Simulation summary

formula	symmetry	case	method	remark	electron affinity [eV]
ordered In0.5Ga0.5Se	P6_3mc, No. 186	2D sheet, number of layers: 4	PBE+D3(BJ)	doubtful	4.38